Relaxed structures from a DFT study of Cd on In's site next to interstitial H in InP (F-43m)

They can include metastable forms, forms that only their symmetry keeps from distorting, and reference structures, such as a clean host or a free molecule. Many lattices were held, and may come from another functional. Learned potentials proposed many of the starting structures, and made any amorphous part.

A supercell with the defect (1 Cd, 1 H, 31 In and 32 P atoms), relaxed in r2SCAN:
65
Lattice="0 0 11.8134 0 11.8135 0 -11.8135 0 0" pbc="T T T"
In -0.005 5.904 0.003
P -4.39 1.437 1.438
P -7.426 4.468 1.439
P -10.34 1.488 1.467
P -1.49 4.432 1.475
P -10.342 7.386 1.476
P -4.429 7.375 1.476
P -7.375 10.335 1.465
P -1.474 10.33 1.474
Cd -5.547 3.318 2.589
In -2.941 0.009 2.943
In -0.01 2.963 2.945
In -8.855 5.923 2.943
In -5.903 8.86 2.946
In -0.008 8.857 2.941
In -8.929 11.75 2.904
In -2.935 5.933 2.979
H -6.764 2.081 3.825
P -1.47 1.478 4.428
P -10.339 4.44 4.419
P -7.381 7.391 4.429
P -1.459 7.4 4.439
P -10.358 10.312 4.44
P -4.413 10.331 4.423
P -4.391 4.471 4.469
P -7.581 1.267 4.64
In -0.01 0.001 5.906
In -2.942 2.963 5.896
In -5.898 5.926 5.899
In -0.002 5.909 5.908
In -8.861 8.852 5.91
In -2.95 8.857 5.913
In -8.928 3.003 5.971
In -5.851 11.742 5.977
P -10.357 1.467 7.408
P -4.414 1.483 7.389
P -7.374 4.443 7.386
P -1.473 4.43 7.388
P -10.339 7.381 7.388
P -4.425 7.385 7.393
P -7.388 10.31 7.41
P -1.475 10.333 7.387
In -5.903 2.96 8.86
In -0.007 2.964 8.863
In -8.866 5.911 8.863
In -2.956 5.901 8.864
In -5.897 8.851 8.868
In -0.006 8.856 8.864
In -8.861 11.81 8.868
In -2.949 11.808 8.863
P -7.381 1.478 10.33
P -1.459 1.468 10.321
P -10.342 4.431 10.334
P -4.429 4.429 10.346
P -7.391 7.396 10.324
P -1.478 7.378 10.34
P -10.338 10.333 10.339
P -4.427 10.33 10.334
In -5.9 0.009 11.797
In -2.935 2.927 11.789
In -8.855 2.964 11.797
In -5.935 5.926 11.794
In -8.866 8.857 11.809
In -2.958 8.856 11.812
In -0.003 11.812 11.812

A supercell with the defect (1 Cd, 1 H, 31 In and 32 P atoms), relaxed in HSE06:
65
Lattice="0 0 11.8134 0 11.8135 0 -11.8135 0 0" pbc="T T T"
In -11.812 5.906 0
In -2.957 8.855 -0.001
P -4.385 1.439 1.429
P -7.429 4.475 1.432
P -10.339 1.487 1.467
P -1.486 4.435 1.473
P -10.341 7.388 1.476
P -4.43 7.376 1.475
P -7.375 10.336 1.465
P -1.475 10.331 1.474
Cd -5.545 3.322 2.586
In -2.942 0.011 2.941
In -0.009 2.963 2.945
In -8.854 5.923 2.944
In -5.902 8.861 2.947
In -0.009 8.857 2.941
In -8.933 11.745 2.906
In -2.93 5.937 2.978
H -6.774 2.071 3.837
P -1.47 1.479 4.427
P -10.339 4.44 4.421
P -7.381 7.391 4.429
P -1.459 7.402 4.439
P -10.361 10.31 4.441
P -4.415 10.333 4.424
P -4.385 4.479 4.469
P -7.593 1.259 4.648
In -0.013 0 5.906
In -2.942 2.965 5.895
In -5.898 5.925 5.899
In -0.003 5.909 5.908
In -8.861 8.85 5.91
In -2.951 8.857 5.913
In -8.933 3 5.977
In -5.855 11.739 5.982
P -10.36 1.464 7.411
P -4.415 1.483 7.387
P -7.375 4.442 7.385
P -1.473 4.431 7.388
P -10.339 7.381 7.387
P -4.425 7.385 7.392
P -7.391 10.307 7.413
P -1.476 10.333 7.387
In -5.902 2.96 8.861
In -0.008 2.964 8.863
In -8.865 5.911 8.862
In -2.955 5.901 8.864
In -5.896 8.85 8.868
In -0.005 8.856 8.863
In -8.86 11.809 8.872
In -2.949 11.807 8.863
P -7.38 1.478 10.33
P -1.458 1.467 10.319
P -10.341 4.43 10.332
P -4.428 4.43 10.345
P -7.393 7.398 10.322
P -1.476 7.379 10.339
P -10.339 10.332 10.34
P -4.426 10.329 10.333
In -5.897 0.008 11.796
In -2.929 2.928 11.785
In -8.854 2.963 11.797
In -5.935 5.929 11.79
In -8.865 8.858 11.81
In -0.002 11.811 11.812

A supercell with the defect (1 Cd, 1 H, 31 In and 32 P atoms), relaxed in PBEsol:
65
Lattice="0 0 11.8134 0 11.8135 0 -11.8135 0 0" pbc="T T T"
In -0.002 5.905 0.002
In -2.957 8.855 0
In -0.002 11.812 -0.001
P -4.393 1.443 1.439
P -7.423 4.466 1.441
P -10.34 1.489 1.466
P -1.49 4.434 1.473
P -10.341 7.387 1.476
P -4.428 7.375 1.477
P -7.374 10.336 1.464
P -1.475 10.331 1.474
Cd -5.547 3.32 2.587
In -2.942 0.01 2.942
In -0.01 2.963 2.944
In -8.854 5.924 2.942
In -5.903 8.861 2.946
In -0.009 8.858 2.941
In -8.93 11.75 2.905
In -2.934 5.933 2.979
H -6.759 2.085 3.823
P -1.47 1.478 4.427
P -10.34 4.441 4.418
P -7.381 7.391 4.429
P -1.459 7.4 4.439
P -10.359 10.311 4.439
P -4.414 10.33 4.423
P -4.393 4.469 4.464
P -7.589 1.257 4.65
In -0.009 0.002 5.905
In -2.943 2.963 5.895
In -5.897 5.926 5.898
In -0.002 5.908 5.908
In -8.862 8.851 5.91
In -2.95 8.857 5.913
In -8.929 3.002 5.971
In -5.852 11.739 5.981
P -10.358 1.467 7.41
P -4.413 1.484 7.389
P -7.374 4.444 7.385
P -1.473 4.43 7.388
P -10.339 7.381 7.388
P -4.424 7.384 7.393
P -7.389 10.307 7.413
P -1.474 10.334 7.386
In -5.903 2.961 8.859
In -0.008 2.965 8.864
In -8.865 5.912 8.862
In -2.956 5.9 8.865
In -5.897 8.85 8.869
In -0.007 8.856 8.863
In -8.862 11.81 8.869
In -2.949 11.807 8.863
P -7.381 1.478 10.329
P -1.459 1.468 10.321
P -10.341 4.431 10.333
P -4.429 4.429 10.346
P -7.391 7.396 10.325
P -1.478 7.378 10.34
P -10.34 10.332 10.339
P -4.426 10.329 10.334
In -5.898 0.009 11.795
In -2.934 2.927 11.788
In -8.854 2.965 11.796
In -5.934 5.926 11.794
In -8.866 8.859 11.809

A supercell with the defect (1 Cd, 1 H, 31 In and 32 P atoms), relaxed in RPBE:
65
Lattice="0 0 11.8134 0 11.8135 0 -11.8135 0 0" pbc="T T T"
In -0.009 5.903 0.005
In -2.958 8.854 0.006
P -4.393 1.432 1.44
P -7.43 4.467 1.44
P -10.34 1.491 1.464
P -1.496 4.432 1.475
P -10.344 7.386 1.475
P -4.429 7.37 1.479
P -7.374 10.335 1.463
P -1.473 10.331 1.475
Cd -5.543 3.323 2.585
In -2.938 0.009 2.945
In -0.011 2.965 2.942
In -8.855 5.928 2.943
In -5.902 8.861 2.944
In -0.007 8.859 2.942
In -8.928 11.752 2.901
In -2.935 5.931 2.987
H -6.761 2.084 3.821
P -1.467 1.478 4.428
P -10.34 4.442 4.415
P -7.38 7.394 4.428
P -1.457 7.402 4.441
P -10.356 10.312 4.439
P -4.412 10.33 4.422
P -4.392 4.466 4.476
P -7.582 1.265 4.641
In -0.008 0 5.906
In -2.938 2.96 5.898
In -5.901 5.927 5.899
In -0.002 5.908 5.908
In -8.861 8.853 5.91
In -2.951 8.857 5.914
In -8.928 3.006 5.968
In -5.847 11.743 5.977
P -10.356 1.468 7.407
P -4.412 1.484 7.39
P -7.374 4.444 7.385
P -1.473 4.431 7.389
P -10.339 7.382 7.387
P -4.425 7.384 7.394
P -7.387 10.31 7.41
P -1.475 10.333 7.387
In -5.902 2.962 8.859
In -0.006 2.965 8.861
In -8.868 5.91 8.862
In -2.957 5.9 8.866
In -5.896 8.851 8.869
In -0.007 8.856 8.864
In -8.861 11.81 8.867
In -2.951 11.806 8.864
P -7.381 1.479 10.326
P -1.457 1.466 10.318
P -10.344 4.432 10.335
P -4.429 4.428 10.35
P -7.395 7.397 10.323
P -1.479 7.379 10.341
P -10.339 10.333 10.338
P -4.426 10.327 10.336
In -5.902 0.008 11.793
In -2.935 2.92 11.788
In -8.855 2.964 11.794
In -5.939 5.927 11.793
In -8.868 8.859 11.81
In -0.002 11.812 11.812
